DFT results

Task: estimate the ωB97X-D3(BJ) result for gaseous GeF4(NCMe) (name: (acetonitrile)tetrafluorogermanium).
Answer: largest F-Ge-N angle 180 degrees